Computed values

Compound & Symmetry & Case & Theory & Remark & Result \\
\hline
ordered In0.6Ga0.2Al0.2P & R3m, No. 160 & - & r²SCAN & - & volume 23.5 Å3/atom \\
Ge2Si5 & Imm2, No. 44 & neutral Cu_{i} defect, 28 atoms per supercell & HSE06 & doubtful & net magnetic moment of the simulation cell (spin only) 0.000 Bohr magnetons; largest single-site spin moment (m_max) 0.000 Bohr magnetons \\